DFT results

1. YScInN3 (C2/m), C2/m-ordered, unlike-pair fraction 57%: rSCAN (remark: doubtful: it includes the strain energy of another functional's geometry) energy difference ΔE with respect to the C2/m arrangement having 71% dissimilar-atom pairs -13.93 meV atom⁻¹